Simulation summary

Within r2SCAN + SOC, akermanite dicalcium magnesium disilicate is found to have a spin-splitting energy ΔE (VB) of 0.00 meV and a conduction-band spin splitting of 0.00 meV. Within r2SCAN+rVV10, Pt2SbTe (R3m) is found to have an electron occupation of the 5d subshell per platinum atom of 9.0, a band center ε_5d − EF of occupied Pt states of -3.40 eV, an electron occupation of the 5s subshell per antimony atom of 1.8, a band center ε_5s − EF of occupied Sb states of -9.19 eV, an electron occupation of the 5p subshell per antimony atom of 3.1 and a band center ε_5p − EF of occupied Sb states of -3.32 eV. C24H30Cl2N2O6 (P-1) was studied in r2SCAN+rVV10, where its CBM effective mass equals 4.30 m₀. Within r2SCAN, V3Cr13 (Amm2) is found to have a dNN(Cr–Cr) of 2.55 Å and a minimum vanadium–chromium bond distance d_min of 2.55 Å. Pb9(ClO4)2F16 (R-3) was studied in r2SCAN+rVV10, where its CBM effective mass equals 3.10 m₀. Zr4NiZn3 (P4/mmm) was studied in r2SCAN, where its unscreened plasma frequency equals 2.31 eV, its RMS Fermi velocity equals 2.80 ×10⁵ m/s, its ρ·λ equals 27.7 ×10⁻¹⁶ Ω m², its lowest free-carrier plasma energy equals 1.15 eV, its highest plasma frequency ωp in any direction equals 2.71 eV and its ρλ product along the best axis equals 20.3 ×10⁻¹⁶ Ω m². Within r2SCAN, CuHf2F11 (C2/c) is found to have a ratio of bulk modulus to shear modulus of 1.39, a longitudinal sound velocity vL of 4.69 km/s, a transverse sound velocity of 2.84 km/s, an average speed of sound of 3.14 km/s, a Debye temperature of 398 K and a minimum lattice thermal conductivity of 1.0 W/(m·K). Mg3MnAu6 (P2_1/m) was studied in r2SCAN, where its net spin moment equals 0.0 μB per atom.